First-principles data

At the DFT-PBEsol level, Ga5B3Sb8 (R3m) (remark: without LO-TO splitting) shows a highest phonon wavenumber at q = 0 (without LO–TO splitting) of 549 cm-1.

According to rVV10, I₆Pb₂V (C2/m) (remark: without LO-TO splitting) has a highest phonon wavenumber at q = 0 (without LO–TO splitting) of 179 cm-1.

According to DFT-HSE06, NiSe₄W (P2/c) (remark: without LO-TO splitting) has a highest phonon wavenumber at q = 0 (without LO–TO splitting) of 267 cm-1.

At the DFT-r2SCAN level, kotulskite (PdTe) (P63/mmc) (+2.4% uniaxial strain along [1-100]) (remark: without LO-TO splitting) shows a highest phonon wavenumber at q = 0 (without LO–TO splitting) of 170 cm-1.

At the AM05 level, AgSr₂ (Pnnm) (at 2 GPa) (remark: without LO-TO splitting) shows a highest phonon wavenumber at q = 0 (without LO–TO splitting) of 159 cm-1.

According to DFT-PBEsol, Al₃Ni₂Ru (P3̄m1) (remark: without LO-TO splitting) has a highest phonon wavenumber at q = 0 (without LO–TO splitting) of 369 cm-1.

At the MACE-MPA-0 (machine-learned potential) level, CsLaO₂ (P6₃/mmc) (remark: without LO-TO splitting) shows a highest phonon wavenumber at q = 0 (without LO–TO splitting) of 410 cm-1.

According to DFT-r2SCAN, Ge₃PbSi₂ (P3m1) (remark: without LO-TO splitting) has a highest phonon wavenumber at q = 0 (without LO–TO splitting) of 385 cm-1.

According to DFT-HSE06, GaZr₅ (Cmmm) (remark: without LO-TO splitting) has a highest phonon wavenumber at q = 0 (without LO–TO splitting) of 193 cm-1.

According to PET-OMAD-S (machine-learned potential), In3P2As (Pmn21) (remark: without LO-TO splitting) has a highest phonon wavenumber at q = 0 (without LO–TO splitting) of 330 cm-1.

According to DFT-PBEsol, MgCd2Zn2S5 (Imm2) (+0.5% biaxial strain in the (001) plane) (remark: without LO-TO splitting) has a highest phonon wavenumber at q = 0 (without LO–TO splitting) of 380 cm-1.

At the DFT-r2SCAN level, AuNaS₃ (C2/c) (remark: without LO-TO splitting) shows a highest phonon wavenumber at q = 0 (without LO–TO splitting) of 434 cm-1.

At the DFT-PBEsol level, dimolybdenum carbide (Mo₂C) (P3̄1m) (remark: without LO-TO splitting) shows a highest phonon wavenumber at q = 0 (without LO–TO splitting) of 694 cm-1.

According to SevenNet-l3i5+D3(BJ) (machine-learned potential), AlCLuO (R3̄m) (remark: without LO-TO splitting) has a highest phonon wavenumber at q = 0 (without LO–TO splitting) of 730 cm-1.

At the DFT-r2SCAN level, GaInO₃ (Pcca) (on the lattice of BiGaO3) (remark: without LO-TO splitting) shows a highest phonon wavenumber at q = 0 (without LO–TO splitting) of 660 cm-1.

According to DFT-HSE06, Cd₂Pb₄S₃Se₃ (C2/m) (remark: without LO-TO splitting) has a highest phonon wavenumber at q = 0 (without LO–TO splitting) of 212 cm-1.